compound  space group  theory  enthalpy of mixing ΔH_mix from the R3m end members MoS2 and MoSe2 [meV/atom]
molybdenum sulfide selenide (MoSeS)  Pm, No. 6  CHGNet 0.3.0+D3(BJ) (machine-learned potential)  -10.64